Calculated properties

Crystal; Functional; Spacing [Å]
nickel (111)–sodium fluoride (001) interface; r²SCAN+rVV10; 2.35
ruthenium (0001)–zinc metatitanate (10−14) interface; r²SCAN+rVV10; 1.60
tungsten (110)–magnesium aluminate (001) interface; r²SCAN+rVV10; 2.37
TiAl(101) on LaScO3(100) (orthorhombic perovskite structure); r²SCAN+rVV10; 0.994
chromium (110)–calcium oxide (110) interface; r²SCAN+rVV10; 2.10
palladium (001)–Sr-terminated strontium hafnate (010) interface; r²SCAN+rVV10; 2.31
nickel (111)–zinc tungstate (010) interface; r²SCAN+rVV10; 1.94
indium (101)–Sr-terminated strontium hafnate (101) interface; r²SCAN+rVV10; 2.76